Nb2Ru6B (space group Fm-3m), (111) surface, 13.6 Å film by BEEF-vdW (remark: doubtful: it includes the strain energy of another functional's geometry) -> surface formation energy 2.75 J/m^2
Nb-W-Mo compound Nb₂WMo₆ (space group C2/m, #12), (100) slab, 6.1 Å film by HSE06 hybrid DFT (remark: doubtful: it includes the strain energy of another functional's geometry) -> surface formation energy 3.47 J/m^2
CaMgAl (space group P-62m), (10-10) surface, 20.3 Å film by WC (remark: doubtful: it includes the strain energy of another functional's geometry) -> surface formation energy 1.05 J/m^2
Ba-Sr-Ca compound Ba₇Sr₄Ca (space group P3̄m1, #164), (101̄0) slab, 5.8 Å film by r2SCAN meta-GGA -> surface formation energy 0.41 J/m^2